Simulation summary

At the DD-r²SCAN level, a P–vacancy defect pair (P_Si–v_N) in β-Si3N4 (N site with 3 Si ligands, mean bond length 1.74 Å, net spin moment 0 μB when the charge is +2 and 1 μB when it is +1) (remark: one charge is never the lowest (negative U)) shows a (+2/+1) defect level above the top of the valence band of 2.50 eV and a (+2/+1) defect level below the bottom of the conduction band of 4.45 eV.